First-principles data

Crystal & Space group & Functional & Remark & Result & expt. \\
\hline
monoclinic Ca3Ac2Si4 & P2_1/c, no. 14 & hybrid DFT (HSE06) & - & calculated lowest direct bandgap 0.54 eV & - \\
hexagonal SrIn2P2 & P6_3/mmc, no. 194 & hybrid DFT (HSE06) & - & calculated lowest direct bandgap 0.94 eV & - \\
tetragonal Zn2SiTe4 & I-42m, no. 121 & hybrid DFT (HSE06) & - & calculated lowest direct bandgap 2.36 eV; calculated band gap with SOC 1.75 eV & - \\
tetragonal PtSe & P4_2/mmc, no. 131 & hybrid DFT (HSE06) & - & calculated lowest direct bandgap 1.26 eV & - \\
cubic KMgBO3 & P2_13, no. 198 & r²SCANh & - & calculated lowest direct bandgap 6.16 eV; ρ 2.58 g/cc; energy relative to competing phases 1 meV atom⁻¹ & density 2.543 g/cm³ (powder, X-ray density, X-ray diffraction) \\
scheelite CaWO4 & - & r²SCANh & - & calculated lowest direct bandgap 5.53 eV; calculated band gap with SOC 5.49 eV; ρ 6.16 g/cc; energy relative to competing phases -138 meV atom⁻¹ & density 6.01 g/cm³ (scheelite) \\
tetragonal SrAg2SiS4 & I-42m, no. 121 & hybrid DFT (HSE06) & - & calculated lowest direct bandgap 2.41 eV & - \\
tetragonal Ba2HfTiO6 & P4/mmm, no. 123 & hybrid DFT (HSE06) & - & calculated lowest direct bandgap 3.95 eV & - \\
monoclinic LuTiTaO6 & P2_1/c, no. 14 & r²SCANh & - & calculated lowest direct bandgap 4.86 eV; calculated band gap with SOC 4.84 eV; ρ 8.08 g/cc; energy relative to competing phases -3 meV atom⁻¹ & - \\
Ruddlesden-Popper Ba2ZrO4 & I4/mmm & r²SCAN0 & - & calculated lowest direct bandgap 5.97 eV; ρ 6.10 g/cc; energy relative to competing phases -10 meV atom⁻¹ & - \\
SrC4O4 & I4/mcm & hybrid DFT (HSE06) & - & calculated lowest direct bandgap 4.17 eV & - \\
trigonal SrZn4O5 & P3m1, no. 156 & DFT (r2SCAN) & - & calculated lowest direct bandgap 0.55 eV & - \\
monoclinic Mn3In2Cl8 & C2/m, no. 12 & hybrid DFT (HSE06) & - & calculated lowest direct bandgap 4.29 eV & - \\
YBiO4 & P21/c & hybrid DFT (HSE06) & - & calculated lowest direct bandgap 2.25 eV & - \\
cubic Sr2AuSb & Fm-3m, no. 225 & DFT (r2SCAN) & - & calculated lowest direct bandgap 1.05 eV & - \\
orthorhombic TbBS3 & Pna2_1, no. 33 & hybrid DFT (HSE06) & 4f levels left out & calculated lowest direct bandgap 3.37 eV; calculated band gap with SOC 3.28 eV & - \\
BaSc2Si3O10 & P21/m & hybrid DFT (HSE06) & - & calculated lowest direct bandgap 6.88 eV & - \\
tetragonal La2Hf2O5S2 & I4/mmm, no. 139 & hybrid DFT (HSE06) & - & calculated lowest direct bandgap 3.28 eV & - \\
tetragonal Ag2BeSiS4 & I-4, no. 82 & hybrid DFT (HSE06) & - & calculated lowest direct bandgap 3.52 eV & - \\
orthorhombic PtSnO4 & Cmmm, no. 65 & hybrid DFT (HSE06) & - & calculated lowest direct bandgap 1.49 eV; ρ 9.20 g/cc; energy relative to competing phases 12 meV atom⁻¹ & - \\
cubic Cs2RuCl6 & Fm-3m, no. 225 & hybrid DFT (HSE06) & - & calculated lowest direct bandgap 1.74 eV & - \\
delafossite TmAgO2 & - & hybrid DFT (HSE06) & 4f levels left out & calculated lowest direct bandgap 4.36 eV & - \\
rhombohedral Rb3BiO4 & R3c, no. 161 & hybrid DFT (HSE06) & - & calculated lowest direct bandgap 3.28 eV & - \\
ScSbS3 & Pnma & hybrid DFT (HSE06) & - & calculated lowest direct bandgap 2.19 eV & - \\